DFT results

| Formula | Symmetry | Case | Theory | Energy relative to the R3m order with 50% unlike pairs [meV/atom] |
|---|---|---|---|---|
| SrCa3Pt2Pd | R3m | R3m order with 25% unlike pairs | PET-OMat-S (machine-learned potential) | 5.874 |